Calculated properties

At the r²SCAN level, LiRuTeO6 (space group P42nm) shows a hole mass (in the ab plane) of 6.1 m_e and a hole mass (along c) of 3.8 m_e.

At the r2SCAN+U shifted to the HSE06 gap level, RaCaFe4O8 (space group P-31m, no. 162) shows a refractive index at long wavelengths of 1.99, an electronic permittivity of 3.97, a refractive index at 589 nm of 2.05, a birefringence at long wavelengths of 0.025, a birefringence at 589 nm of 0.033 and a Abbe number of 22.